Simulation summary

compound, space group, method, remark, bulk over shear modulus, longitudinal sound speed [km/s], transverse sound speed [km/s], mean sound speed [km/s], Debye temperature [K], minimum lattice thermal conductivity [W/(m K)]
GaLi2, Cmcm, r²SCAN, "metallic, and in good metals electrons carry most of the heat", 1.13, 5.04, 3.21, 3.53, 423, 1.0
GaZnRhCr, F-43m, r²SCAN, "metallic, and in good metals electrons carry most of the heat", 2.25, 5.32, 2.81, 3.14, 391, 1.1